DFT results

Formula	Space group	Case	Functional	Remark	Surface formation energy [J/m^2]
In4GaN5	Imm2	(100) surface, 3.4 Å film	SOGGA	doubtful: it includes the strain energy of another functional's geometry	1.24